First-principles data

Crystal & Case & Method & Remark & Thermochemical threshold energy at 0 K [eV] \\
\hline
dissociative electron attachment to gas-phase CrCl₄ yielding CrCl₃⁻ + Cl & - & B2GP-PLYP-D3(BJ)//ωB97X-D3(BJ) & not checked against measurements & -0.95 \\
gas-phase ion-pair formation e⁻ + InMeF(dmp) → InMeF⁻ + dmp⁺ (rearranged) + e⁻ & dmp: 3-dimethylaminopropyl & PBE0-D3(BJ)//ωB97X-D3(BJ) & not checked against measurements & 6.41 \\